Calculated properties

InAl3N4 (space group R3m), +3.6% biaxial strain in the (0001) plane, other dimensions held | GGA-PBEsol | average nearest-neighbor distance ⟨dNN⟩: 1.940 angstrom | minimum first-shell distance around In: 2.103 angstrom | longest In–neighbour distance in the first coordination sphere: 2.201 angstrom
AlBGa2P4 (space group R3m), biaxial ε∥ = -0.75%, (11-20) plane | r²SCAN | volume: 18.0 Å³/atom
Ga3Al2P3Sb2 (space group Imm2), -3% biaxial strain in the (001) plane, other dimensions held | r²SCAN (remark: without LO-TO splitting) | top zone-centre optical mode: 448 cm⁻¹
AsCaGeRu2 (space group I4mm), biaxial ε∥ = +0.5%, (100) plane | PET-OMat-S (machine-learned potential) | volume: 18.6 Å³/atom